First-principles data

compound  space group  theory  volume [Å³/atom]
monoclinic HfZrO<sub>4</sub> (HZO)  Pc, No. 7  MACE-MPA-0 (machine-learned potential)  11.5
trigonal Mg<sub>2</sub>SnS<sub>3</sub>  P-3m1, No. 164  PBEsol  19.7